formula & symmetry & case & theory & mean U by linear response [eV] & mean V to the ligands by linear response [eV] & d share of the valence-band top by PBEsol+U+V [%] \\
\hline
Ti$_9$Fe$_{21}$O$_{40}$ & P1 & element: Fe & PBEsol+U+V & 7.04 & 0.84 & 20 \\
Mg3Fe9O16 & I-42d & element: Fe & PBEsol+U+V & 5.86 & 0.90 & 25 \\